First-principles data

We ran rVV10 on an atomically thin sheet of TaMoS₃Se (Pmc2₁) (2 layers thick) and found that its DOS within ~0.2 eV of E_F is 0.473 states/eV per atom. We ran optB88-vdW on a (110)-oriented film of TiMo₂ (~11 Å thick, outermost Ti replaced by Nb) (remark: doubtful) and found that its DOS within ~0.2 eV of E_F is 0.823 states/eV per atom. We ran HSE06 on the (100) surface of Mg2V3O8 (C2/m) (4.9 Å film) and found that its specific surface energy is 0.95 J/m². When V12IrRh3 (Fm-3) is calculated with mBEEF (remark: doubtful: it includes the strain energy of another functional's geometry), the energy of mixing ΔE_mix (reference states: V₃Ir and V₃Rh, both in space group Pm-3n) is -0.025 meV/atom. When a sheet of CdI2 (P-3m1) (3 layers) is calculated with HSE03, the conduction-band effective mass is 0.44 m_e. When YScCSe (P6₃mc) is calculated with PBEsol, the elastic constant C33 is 231.1 GPa, the elastic constant C44 is 82.47 GPa, the polycrystalline Poisson's ratio ν (Hill average) is 0.227, the longitudinal wave velocity of the polycrystalline aggregate is 6.385 km/s, the aggregate shear-wave velocity V_S is 3.796 km/s and the elastic Debye temperature θ_D is 479.8 K. When a neutral vacant Si site in Sr₂MnSi₂O₇ (P-42₁m) (48-atom cell, chemical potentials of the pure elements) is calculated with r2SCAN+rVV10 (remark: doubtful: it includes the strain energy of another functional's geometry), the ΔE_f is 9.98 eV. When Hf₅TaW₂C₈ (P2/m) is calculated with r2SCAN, the enthalpy of formation is -0.81 eV per atom. When Ba₂Y₂TeSe₃H₂ (Fmmm) is calculated with HSE06, the energy of mixing ΔE_mix (reference states: BaYSe₂H and BaYTe₂H, both in space group P4/mmm) is 13.23 meV/atom. We ran LDA on Si substituting for As (site 3 of 5) in In3Al3PAs5 (Pm) (1 in 10) (remark: doubtful: it includes the strain energy of another functional's geometry) and found that its energy of substitution is 1.48 eV. We ran HSE06 on ordered KTe₀.₅Se₁.₅(001) surface (P2₁/c) (d_slab = 18.8 Å) and found that its EA is 3.12 eV. We ran PBEsol on Na substituting for Fe (next to 4 Fe and 4 Si) in Fe3Si (Fm-3m) (1 in 24) and found that its DOS within ~0.4 eV of E_F is 0.924 states/eV per atom, its spin polarization P close to the Fermi level is 17.49 %, its total magnetization of the cell is 34.67 μB and its largest local magnetic moment (spin contribution) is 2.481 μB.